At the r2SCAN level, grain-boundary diffusion of Si along the Σ11 (113)[1-10] symmetric tilt boundary of fcc Rh (remark: this method missed its lab check) shows an energy of the substitutional Si above the most stable state of Si there of 0.00 eV, an energy of the pair of substitutional Si and a vacancy on Rh sites above the most stable state of Si there of 1.39 eV and an energy of the Si interstitial or interstitialcy above the most stable state of Si there of 0.98 eV.
According to RPBE, Si diffusion along the coincidence interface of Rh(111) with O-terminated α-quartz SiO2(0001) (13:4 lattice match, 13.9° rotation, strains of -1.5% and -1.5% in SiO2) (remark: the same calculation in r2SCAN missed its lab check; an idealized interface) has an energy of the substitutional Si above the most stable state of Si there of 0.00 eV and an energy of the pair of substitutional Si and a vacancy on Rh sites above the most stable state of Si there of 2.12 eV.